With r²SCAN+SOC, we obtain for tetragonal Zn5NbZr4 [P4/mmm, No. 123] a theoretical band gap of 0.00 eV. Calculations on the tetragonal hafnium germanate(100) surface [P-421m, No. 113] (film 11.6 angstroms in thickness) with DFT (LDA) yield a theoretical band gap of 2.85 eV. Calculations on a (001) slab of Ru6Mo (parent-cubic {210} orientation, with a thickness of about 12 Å) with HISS yield a theoretical band gap of 0.00 eV. Calculations on the monoclinic Zn4Ag2Ba3(001) surface [C2/m, No. 12] (film 8.9 angstroms in thickness) with DFT (PBEsol) yield a theoretical band gap of 0.00 eV. Calculations on hexagonal CrHfP [P-62m, No. 189] with DFT (r2SCAN) yield a theoretical band gap of 0.00 eV. With DFT (r2SCAN), we obtain for the (010) surface of Ni3AgSn2Sb [Cm] (10.3 Å film) a theoretical band gap of 0.00 eV. Calculations on the tetragonal Ag2MgBa3(110) surface [P4/mmm, No. 123] (film 11.4 angstroms in thickness) with DFT (PBEsol) yield a theoretical band gap of 0.00 eV. Experiment gives bulk Ga (Cmce) a band gap of 0 eV (a metal, no gap). With MVS, we obtain for the (110) surface of Ga-III [I4/mmm] (14.0 Å film) a theoretical band gap of 0.00 eV.